Computed values

With AM05, we obtain for the (010) surface of PbSi2Ge3 (Imm2) (18.4 Å film) a calculated band gap E_g of 0.0 eV.
With PET-OMAD-S (machine-learned potential), we obtain for HfZr2N3 (I4/mmm) an E_form of -2.0 eV per atom.
With HSE06@PBE, we obtain for Al1 As4 Ga4 P1 (100) (Imm2, No. 44) (6.0 Å thick film) an ionization potential of 5.6 eV.
Calculations on As1 Ga1 In1 P1 (11-20) (R3m, No. 160) (6.2 Å thick film) with revPBE+D3(BJ) yield an ionization potential of 5.1 eV.
With DFT-PBE, we obtain for Hf3 S1 Se7 Zr1 (Cm, No. 8) a calculated band gap E_g of 0.3 eV.
With DFT-PBE, we obtain for Ga2 Nb3 (100) (P4/mbm, No. 127) (6.9 Å thick film) a calculated band gap E_g of 0.0 eV.
Calculations on La4Te3SO4 (Cm) with DFT-PBE yield a N(E) within ~0.4 eV of E_F of 0.091 states/eV per atom and an enthalpy of mixing ΔH_mix from the Cmce end members LaSO and LaTeO of 8.383 meV atom⁻¹.
With DFT (LDA), we obtain for Ag1 Se2 Y1 (P3m1, No. 156) a hole conductivity effective mass (directional harmonic mean) of 0.359 m_0, a G_Hill of 16.68 GPa, a VRH-averaged elastic modulus E of 46.35 GPa, a C11 of 105.8 GPa and a C12 of 54.75 GPa.